Rb3TaSeTe3 (Cm, No. 8), Cm order with 47% unlike pairs by r2SCAN meta-GGA => hole mass (harmonic mean over directions) 1.281 m_e
Sn4GeS4Se (R3m) by N12 => hole mass (harmonic mean over directions) 0.276 m_e